## glassy InGaZnO₄, O vacancy with one H 2.9 Å away (charge 0; as H on metal; the missing O was bonded to 3 In and 1 Ga; the metals nearest to the vacant site are In at 1.8 Å, In at 2.2 Å, Ga at 2.2 Å, In at 3.4 Å and In at 3.6 Å)
HSE06 on r2SCAN geometries results
remark: not checked against measurements; a learned potential made the glass; it may ionize in a larger cell; this form is never the stable one in HSE06
standard deviation of the whole ESR pattern from In, Ga and H hyperfine splittings: 254.9 mT
standard deviation of the whole ESR pattern from In, Ga and H hyperfine splittings (without the nucleus that adds most): 155.0 mT
participation ratio of the spin (as a share of a cell of about 170 atoms): 0.058